Simulation summary

HSE gives Sr5Se4Te (I4/m, no. 87) an a-axis lattice constant of 10.05 Å, a lattice constant c of 6.374 Å, a crystallographic density Dx of 4.550 g cm⁻³, a ⟨dNN⟩ of 3.111 Å and a closest atom–atom distance of 3.093 Å.
HISS predicts that Sc replacing Sr (Sc_Sr) in SrYGa4 (I-4m2, no. 119) (1 out of 5) has a D(E) averaged from about 0.4 eV below to about 0.4 eV above EF of 0.392 states/eV per atom.